DFT results

Formula & Symmetry & Theory & Reflectance (λ = 450 nm) [%] & Reflectance (λ = 550 nm) [%] & Reflectance (λ = 633 nm) [%] & Reflectance (λ = 650 nm) [%] \\
\hline
Y$_{4}$AuSeS$_{2}$ & P2/m, monoclinic & r²SCAN & 35 & 43 & 47 & 48 \\
Ca$_{2}$MgIr$_{4}$Ga$_{3}$ & P-4m2, tetragonal & r²SCAN & 56 & 55 & 56 & 56 \\
BaAgIn$_{2}$Ge & I4mm, tetragonal & r²SCAN & 60 & 61 & 59 & 58 \\
Y$_{2}$RuGa$_{3}$ & P6$_{3}$/mmc, hexagonal & r²SCAN & 47 & 48 & 52 & 53 \\
Mg$_{2}$IrCu & P4/mmm, tetragonal & r²SCAN & 55 & 63 & 70 & 71 \\
Zr$_{6}$Sb$_{2}$N & C2/m, monoclinic & r²SCAN & 48 & 52 & 54 & 54 \\
La2Pd9Al16 & Immm & r²SCAN & 49 & 52 & 56 & 57 \\
Ta$_{2}$NbRh$_{9}$ & P4/mmm, tetragonal & r²SCAN & 63 & 62 & 63 & 62 \\
YAuZn$_{2}$ & Cmcm, orthorhombic & r²SCAN & 53 & 48 & 56 & 57 \\
Nb$_{3}$SiB & Cmcm, orthorhombic & r²SCAN & 48 & 50 & 52 & 52 \\
Sc5CoZn4 & P4/mmm & r²SCAN & 46 & 44 & 46 & 46 \\
Hf$_{4}$Ga$_{3}$ & P6/mmm, hexagonal & r²SCAN & 55 & 54 & 54 & 54 \\
Ta2Pt3Zn & P4/mmm & r²SCAN & 54 & 62 & 61 & 61 \\
ZrNi$_{9}$Al$_{2}$ & P4/mmm, tetragonal & r²SCAN & 56 & 63 & 67 & 67 \\
Ca$_{2}$ZrPt$_{3}$Ge$_{4}$ & P-4m2, tetragonal & r²SCAN & 47 & 54 & 53 & 52 \\
LaYPd$_{5}$Si$_{2}$ & P4/mmm, tetragonal & r²SCAN & 52 & 63 & 61 & 60 \\
Nb6VW2 & C2/m & r²SCAN & 57 & 58 & 59 & 60 \\
Ca$_{2}$Pd$_{2}$Au$_{15}$ & R-3m, rhombohedral & r²SCAN & 49 & 57 & 63 & 63 \\
ullmannite-type PdSbS & - & r²SCAN & 41 & 38 & 48 & 49 \\
Ti$_{4}$MoCu & P4/mmm, tetragonal & r²SCAN & 51 & 58 & 60 & 61 \\
PtBiSb & P213 & r²SCAN & 63 & 61 & 61 & 61 \\
CaPdAu$_{5}$ & I-4m2, tetragonal & r²SCAN & 55 & 60 & 62 & 64 \\
Sc$_{3}$ZrC$_{2}$Se$_{2}$ & P3m1, trigonal & r²SCAN & 38 & 40 & 42 & 41 \\
BaCaPtSi$_{3}$ & Fmmm, orthorhombic & r²SCAN & 38 & 37 & 40 & 40 \\